DFT results

At the rev-vdW-DF2 level, tetragonal BiCdO2Cl (P4mm) shows a depth of a free layer's lowest empty level below the vacuum's of 5.55 eV.
At the r2SCAN linear response level, VPS3 (R-3) shows a magnon bandwidth by linear response of 177 meV, a Curie-Weiss temperature by linear response of -855 K and a magnon speed by linear response of 65.6 km/s.
According to r²SCAN, Ni3BH2 (Cmcm) has an energy of formation of -0.09 eV/atom.
At the r2SCAN+rVV10 level, monoclinic Fe(OH)3 (Pm) shows a net moment of 0.00 μB/atom.
According to r²SCAN, NiPdPtGe (Fmmm) has a density of 13.08 g/cm³, a cohesive energy of 4.91 eV/atom and a states at Fermi level of 0.23 per eV per atom.
At the r²SCAN level, lithium niobate-type FeTiO3 (remark: the magnetic order is undecided) shows a largest atomic moment of 3.40 μB and a magnetisation of 0.00 T. In the lab, FeTiO3 (R-3) shows an ordered moment of 4 μB (for Fe, approximate, neutron diffraction).
At the r²SCAN level, Li6PdBr8 (Immm) shows a net moment of 0.00 μB/atom.
According to r2SCAN+rVV10, hexagonal HgTaS2 (P-6m2) has an energy of formation of -0.90 eV/atom.
At the r2SCAN+U level, hexagonal Ra3Mn4O9 (P-6m2) (remark: the magnetic order is undecided) shows a net moment of 0.38 μB/atom.
According to r2SCAN+U+rVV10, rhombohedral Al(OH)3 (R3c) has a density of 2.74 g/cm³. Measurements on Al(OH)3 (gibbsite, P21/c) find a density of 2.421 g/cm³ (from unit cell).
According to PBE, monoclinic Nb3S5 (Cm) has an energy of formation of -1.16 eV/atom.
According to the RPA on formation and cohesion (on PBEsol's orbitals), YB2C (Pbam) has a formation energy by the RPA of -0.63 eV per atom and a cohesive energy by the RPA of 6.13 eV per atom.